First-principles data

Crystal	System	Theory	Remark	Result
amorphous InGaZnO4 of low density (5.24 g/cm³)	Ga atom (neighbours O at 1.85, 1.86, 1.88 and 1.91 Å; nearest metal Ga at 3.00 Å; 4.52 Å from the defect) at an O vacancy (charge +1; the missing O was bonded to 2 Ga and 1 Zn; nearest metals Ga at 1.6 Å, Ga at 1.8 Å, Zn at 2.0 Å, Zn at 3.1 Å and Ga at 3.7 Å)	DFT (r2SCAN)	a learned potential made the glass; this form is never the stable one in HSE06	Ns↑ − Ns↓ in the atom's PAW sphere 0.003 electrons; p-orbital spin population in the atom's PAW sphere 0.004 electrons; net spin of d character in the atom's projector augmented-wave sphere 0.002 electrons
a-InGaZnO (In:Ga:Zn = 4:1:1)	In atom (neighbours O at 2.08, 2.11, 2.12, 2.16 and 2.18 Å; nearest metal In at 3.09 Å; 2.73 Å from the defect) at interstitial H (charge 0; as H on metal; nearest metals Zn at 1.7 Å, In at 2.7 Å, In at 2.7 Å, In at 2.8 Å and In at 3.0 Å)	LAK on r2SCAN geometries	a learned potential made the glass; this form is never the stable one in HSE06	Ns↑ − Ns↓ in the atom's PAW sphere -0.002 electrons; p-orbital spin population in the atom's PAW sphere -0.002 electrons; net spin of d character in the atom's projector augmented-wave sphere 0.000 electrons
amorphous In-Ga-O with In:Ga = 1:5	Ga atom (neighbours O at 1.82, 1.85, 1.86 and 1.89 Å; nearest metal Ga at 3.09 Å; 4.36 Å from the defect) at an O vacancy (charge +1; the missing O was bonded to 3 Ga; nearest metals Ga at 1.8 Å, Ga at 2.2 Å, Ga at 2.2 Å, Ga at 2.7 Å and Ga at 3.4 Å)	DFT (r2SCAN)	a learned potential made the glass; this form is never the stable one in HSE06	Ns↑ − Ns↓ in the atom's PAW sphere 0.005 electrons; p-orbital spin population in the atom's PAW sphere 0.004 electrons; net spin of d character in the atom's projector augmented-wave sphere 0.001 electrons
amorphous In-Ga-Zn oxide (In:Ga:Zn = 1:2:1)	O atom (neighbours Ga at 1.92 Å (which has 4 O), Ga at 1.94 Å (4 O), In at 2.34 Å (5 O), In at 2.38 Å (6 O); 3.14 Å from the defect) at an O vacancy holding two H (charge +1; as H2; the missing O was bonded to 1 In, 1 Ga and 1 Zn; nearest metals Ga at 2.0 Å, Zn at 2.0 Å, In at 2.9 Å, Ga at 3.1 Å and Ga at 3.2 Å)	DFT (r2SCAN)	a learned potential made the glass; this form is never the stable one in HSE06	Ns↑ − Ns↓ in the atom's PAW sphere 0.003 electrons; p-orbital spin population in the atom's PAW sphere 0.045 electrons
amorphous Ga-Zn-O with Ga:Zn = 5:1	Ga atom (neighbours O at 1.86, 1.87, 1.88 and 1.90 Å; nearest metal Ga at 2.90 Å; 2.06 Å from the defect) at an O vacancy (charge +1; the missing O was bonded to 3 Ga; nearest metals Ga at 1.9 Å, Ga at 2.1 Å, Ga at 2.2 Å, Zn at 2.9 Å and Ga at 3.0 Å)	HSE06 on r2SCAN geometries	a learned potential made the glass; it may ionize in a larger cell; this form is never the stable one in HSE06	Ns↑ − Ns↓ in the atom's PAW sphere 0.012 electrons; p-orbital spin population in the atom's PAW sphere 0.010 electrons; net spin of d character in the atom's projector augmented-wave sphere 0.005 electrons
amorphous Ga-Zn-O with Ga:Zn = 2:1	Zn atom (neighbours O at 1.88, 1.92, 2.00 and 2.12 Å; nearest metal Ga at 2.81 Å; 7.08 Å from the defect) at an O vacancy holding one H (charge 0; as H on metal; the missing O was bonded to 2 Ga and 1 Zn; nearest metals Zn at 1.8 Å, Ga at 1.8 Å, Ga at 2.4 Å, Ga at 3.0 Å and Ga at 3.3 Å)	HSE06 on r2SCAN geometries	a learned potential made the glass; this form is never the stable one in HSE06	Ns↑ − Ns↓ in the atom's PAW sphere 0.004 electrons; p-orbital spin population in the atom's PAW sphere 0.003 electrons; net spin of d character in the atom's projector augmented-wave sphere 0.001 electrons
amorphous Ga-Zn oxide (Ga:Zn = 1:2)	O atom (neighbours Ga at 1.83 Å (which has 4 O), Ga at 1.94 Å (5 O), Zn at 2.05 Å (5 O); H at 2.29 Å; 2.29 Å from the defect) at interstitial H (charge 0; as H on metal; nearest metals Zn at 1.7 Å, Ga at 1.9 Å, Ga at 2.7 Å, Zn at 2.9 Å and Ga at 2.9 Å)	LAK on r2SCAN geometries	a learned potential made the glass; the structure isn't a minimum in HSE06; this form is never the stable one in HSE06	Ns↑ − Ns↓ in the atom's PAW sphere 0.004 electrons; p-orbital spin population in the atom's PAW sphere 0.109 electrons
a-InGaZnO (In:Ga:Zn = 2:1:1)	In atom (neighbours O at 2.13, 2.13, 2.17, 2.17 and 2.21 Å; nearest metal Ga at 3.00 Å; 2.38 Å from the defect) at an O vacancy (charge +1; the missing O was bonded to 2 In and 2 Zn; nearest metals Zn at 1.9 Å, Zn at 2.0 Å, In at 2.4 Å, In at 2.5 Å and Ga at 3.3 Å)	LAK on r2SCAN geometries	a learned potential made the glass; it may ionize in a larger cell; this form is never the stable one in HSE06	Ns↑ − Ns↓ in the atom's PAW sphere 0.014 electrons; p-orbital spin population in the atom's PAW sphere 0.010 electrons; net spin of d character in the atom's projector augmented-wave sphere 0.005 electrons
amorphous Ga2O3 (a-Ga2O3)	Ga atom (neighbours O at 1.87, 1.87 and 1.87 Å; H at 1.64 Å; nearest metal Ga at 3.09 Å; 1.64 Å from the defect) at an O vacancy holding one H (charge 0; as H on metal; the missing O was bonded to 3 Ga; nearest metals Ga at 1.8 Å, Ga at 2.2 Å, Ga at 2.2 Å, Ga at 3.0 Å and Ga at 3.2 Å)	HSE06 on r2SCAN geometries	a learned potential made the glass; this form is never the stable one in HSE06	Ns↑ − Ns↓ in the atom's PAW sphere 0.063 electrons; p-orbital spin population in the atom's PAW sphere 0.051 electrons; net spin of d character in the atom's projector augmented-wave sphere 0.005 electrons
amorphous In-Zn-O with In:Zn = 1:5	Zn atom (neighbours O at 1.96, 2.02, 2.07 and 2.29 Å; H at 1.72 Å; nearest metal Zn at 2.75 Å; 1.72 Å from the defect) at an O vacancy holding two H (charge +1; as two H on metals; the missing O was bonded to 4 Zn; nearest metals Zn at 1.8 Å, Zn at 1.9 Å, Zn at 2.3 Å, Zn at 2.4 Å and Zn at 3.1 Å)	LAK on r2SCAN geometries	a learned potential made the glass; the structure isn't a minimum in HSE06; this form is never the stable one in HSE06	Ns↑ − Ns↓ in the atom's PAW sphere -0.009 electrons; p-orbital spin population in the atom's PAW sphere -0.006 electrons; net spin of d character in the atom's projector augmented-wave sphere 0.075 electrons
amorphous In-Zn-O with In:Zn = 5:1	O atom (neighbours In at 2.19 Å (which has 5 O), In at 2.19 Å (6 O), In at 2.23 Å (4 O), In at 2.38 Å (6 O); 2.92 Å from the defect) at an O vacancy (charge +1; the missing O was bonded to 4 In; nearest metals In at 1.9 Å, In at 2.1 Å, In at 2.4 Å, In at 2.9 Å and In at 3.7 Å)	HSE06 on r2SCAN geometries	a learned potential made the glass; it may ionize in a larger cell; this form is never the stable one in HSE06	Ns↑ − Ns↓ in the atom's PAW sphere 0.010 electrons; p-orbital spin population in the atom's PAW sphere 0.061 electrons
a-InGaZnO (In:Ga:Zn = 1:1:2)	O atom (neighbours Zn at 1.96 Å (which has 4 O), Zn at 1.97 Å (4 O), Zn at 2.00 Å (5 O), Zn at 2.03 Å (5 O); 2.54 Å from the defect) at interstitial H (charge 0; as H on metal; nearest metals Zn at 1.8 Å, Zn at 2.4 Å, Zn at 2.4 Å, Zn at 2.7 Å and Zn at 3.1 Å)	LAK on r2SCAN geometries	a learned potential made the glass; this form is never the stable one in HSE06	Ns↑ − Ns↓ in the atom's PAW sphere 0.004 electrons; p-orbital spin population in the atom's PAW sphere 0.074 electrons
amorphous In-Ga-Zn oxide (In:Ga:Zn = 1:1:4)	In atom (neighbours O at 2.06, 2.06, 2.07, 2.08 and 2.58 Å; nearest metal Zn at 3.00 Å; 3.68 Å from the defect) at an O vacancy holding two H (charge +1; as two H on metals; the missing O was bonded to 1 In and 3 Zn; nearest metals Zn at 1.8 Å, Zn at 1.9 Å, Zn at 2.1 Å, In at 2.6 Å and Ga at 3.2 Å)	DFT (r2SCAN)	a learned potential made the glass; this form is never the stable one in HSE06	Ns↑ − Ns↓ in the atom's PAW sphere -0.001 electrons; p-orbital spin population in the atom's PAW sphere 0.000 electrons; net spin of d character in the atom's projector augmented-wave sphere 0.001 electrons
amorphous Ga-Zn-O with Ga:Zn = 1:5	O atom (neighbours Ga at 1.87 Å (which has 3 O), Zn at 1.92 Å (4 O), Zn at 2.06 Å (4 O), Zn at 2.19 Å (4 O); 2.81 Å from the defect) at an O vacancy (charge +1; the missing O was bonded to 2 Ga and 1 Zn; nearest metals Ga at 1.6 Å, Zn at 2.0 Å, Ga at 2.9 Å, Zn at 3.0 Å and Ga at 3.4 Å)	HSE06 on r2SCAN geometries	a learned potential made the glass; this form is never the stable one in HSE06	Ns↑ − Ns↓ in the atom's PAW sphere 0.007 electrons; p-orbital spin population in the atom's PAW sphere 0.064 electrons
a-InGaZnO (In:Ga:Zn = 5:1:6)	H atom (nearest O at 0.972 and 2.65 Å; its O has Zn at 2.05 Å (which has 4 O), In at 2.30 Å (5 O), In at 2.33 Å (5 O)) at an O vacancy holding two H (charge +1; as one H on metal and a hydroxyl; the missing O was bonded to 2 In and 1 Ga; nearest metals Ga at 1.9 Å, In at 2.4 Å, In at 2.5 Å, Zn at 3.2 Å and Zn at 3.7 Å)	DFT (r2SCAN)	a learned potential made the glass; this form is never the stable one in HSE06	Ns↑ − Ns↓ in the atom's PAW sphere -0.003 electrons
amorphous In-Ga-Zn oxide (In:Ga:Zn = 1:3:2)	Zn atom (neighbours O at 1.89, 2.03, 2.05 and 2.08 Å; nearest metal Ga at 3.01 Å; 4.73 Å from the defect) at an O vacancy (charge +1; the missing O was bonded to 3 Ga; nearest metals Ga at 1.7 Å, Ga at 1.7 Å, Zn at 3.1 Å, Ga at 3.3 Å and Zn at 3.3 Å)	HSE06 on r2SCAN geometries	a learned potential made the glass; this form is never the stable one in HSE06	Ns↑ − Ns↓ in the atom's PAW sphere 0.003 electrons; p-orbital spin population in the atom's PAW sphere 0.002 electrons; net spin of d character in the atom's projector augmented-wave sphere 0.000 electrons
amorphous In-Ga-Zn oxide (In:Ga:Zn = 2:1:3)	O atom (neighbours Zn at 1.92 Å (which has 4 O), In at 2.03 Å (4 O), In at 2.09 Å (6 O); 3.18 Å from the defect) at an O vacancy (charge +1; the missing O was bonded to 1 In and 2 Zn; nearest metals Zn at 1.6 Å, In at 2.0 Å, Zn at 2.5 Å, Zn at 3.3 Å and Zn at 3.4 Å)	LAK on r2SCAN geometries	a learned potential made the glass; the structure isn't a minimum in HSE06; it may ionize in a larger cell; this form is never the stable one in HSE06	Ns↑ − Ns↓ in the atom's PAW sphere 0.006 electrons; p-orbital spin population in the atom's PAW sphere 0.075 electrons
amorphous In-Ga-O with In:Ga = 1:1	In atom (neighbours O at 2.09, 2.10, 2.11, 2.13, 2.23 and 2.31 Å; nearest metal Ga at 2.99 Å; 2.71 Å from the defect) at interstitial H (charge 0; as H on metal; nearest metals Ga at 1.9 Å, Ga at 2.5 Å, In at 2.7 Å, Ga at 2.7 Å and In at 2.7 Å)	LAK on r2SCAN geometries	a learned potential made the glass; this form is never the stable one in HSE06	Ns↑ − Ns↓ in the atom's PAW sphere -0.003 electrons; p-orbital spin population in the atom's PAW sphere -0.003 electrons; net spin of d character in the atom's projector augmented-wave sphere -0.001 electrons
amorphous In-Zn-O with In:Zn = 1:1	Zn atom (neighbours O at 1.87, 1.93 and 2.12 Å; nearest metal In at 2.90 Å; 2.32 Å from the defect) at an O vacancy holding one H (charge 0; as H on metal; the missing O was bonded to 2 In and 2 Zn; nearest metals In at 2.0 Å, Zn at 2.1 Å, In at 2.2 Å, Zn at 2.3 Å and Zn at 3.0 Å)	HSE06 on r2SCAN geometries	a learned potential made the glass; it may ionize in a larger cell; this form is never the stable one in HSE06	Ns↑ − Ns↓ in the atom's PAW sphere 0.028 electrons; p-orbital spin population in the atom's PAW sphere 0.039 electrons; net spin of d character in the atom's projector augmented-wave sphere 0.014 electrons
a-InGaZnO (In:Ga:Zn = 2:3:1)	O atom (neighbours Zn at 1.92 Å (which has 4 O), Ga at 2.12 Å (4 O), In at 2.15 Å (6 O), In at 2.25 Å (6 O); 2.8 Å from the defect) at an O vacancy (charge +1; the missing O was bonded to 1 In and 2 Ga; nearest metals Ga at 1.9 Å, In at 2.6 Å, Ga at 2.8 Å, In at 3.2 Å and Ga at 3.5 Å)	HSE06 on r2SCAN geometries	a learned potential made the glass; it may ionize in a larger cell; this form is never the stable one in HSE06	Ns↑ − Ns↓ in the atom's PAW sphere 0.010 electrons; p-orbital spin population in the atom's PAW sphere 0.022 electrons
amorphous Ga-Zn-O with Ga:Zn = 1:1	Zn atom (neighbours O at 1.89, 1.99 and 2.00 Å; nearest metal Zn at 2.85 Å; 2.96 Å from the defect) at an O vacancy (charge +1; the missing O was bonded to 2 Ga and 1 Zn; nearest metals Ga at 1.7 Å, Ga at 2.9 Å, Zn at 3.0 Å, Ga at 3.0 Å and Ga at 3.7 Å)	HSE06 on r2SCAN geometries	a learned potential made the glass; this form is never the stable one in HSE06	Ns↑ − Ns↓ in the atom's PAW sphere 0.001 electrons; p-orbital spin population in the atom's PAW sphere 0.000 electrons; net spin of d character in the atom's projector augmented-wave sphere 0.001 electrons
a-InGaZnO (In:Ga:Zn = 3:2:1)	In atom (neighbours O at 2.13, 2.17, 2.23, 2.25, 2.27 and 2.29 Å; nearest metal Ga at 3.16 Å; 5.07 Å from the defect) at an O vacancy (charge +1; the missing O was bonded to 1 In, 2 Ga and 1 Zn; nearest metals In at 2.0 Å, Ga at 2.0 Å, Zn at 2.5 Å, Ga at 2.5 Å and Ga at 3.5 Å)	DFT (r2SCAN)	a learned potential made the glass; this form is never the stable one in HSE06	Ns↑ − Ns↓ in the atom's PAW sphere 0.001 electrons; p-orbital spin population in the atom's PAW sphere 0.000 electrons; net spin of d character in the atom's projector augmented-wave sphere 0.001 electrons
a-InGaZnO (In:Ga:Zn = 2:1:2)	O atom (neighbours Ga at 1.87 Å (which has 5 O), Zn at 1.92 Å (4 O), Zn at 1.98 Å (5 O); 3.32 Å from the defect) at an O vacancy (charge +1; the missing O was bonded to 1 In and 3 Zn; nearest metals In at 2.2 Å, Zn at 2.2 Å, Zn at 2.3 Å, Zn at 2.5 Å and Zn at 3.7 Å)	DFT (r2SCAN)	a learned potential made the glass; it may ionize in a larger cell; this form is never the stable one in HSE06	Ns↑ − Ns↓ in the atom's PAW sphere 0.005 electrons; p-orbital spin population in the atom's PAW sphere 0.028 electrons
amorphous In-Zn-O with In:Zn = 1:3	In atom (neighbours O at 2.05, 2.06 and 2.11 Å; nearest metal Zn at 3.16 Å; 1.77 Å from the defect) with the most spin in its sphere at an O vacancy (charge +1; the missing O was bonded to 2 In and 2 Zn; nearest metals In at 1.8 Å, In at 2.3 Å, Zn at 2.5 Å, Zn at 2.9 Å and Zn at 2.9 Å)	HSE06 on r2SCAN geometries	a learned potential made the glass; it may ionize in a larger cell; this form is never the stable one in HSE06	Ns↑ − Ns↓ in the atom's PAW sphere 0.097 electrons; p-orbital spin population in the atom's PAW sphere 0.064 electrons; net spin of d character in the atom's projector augmented-wave sphere 0.014 electrons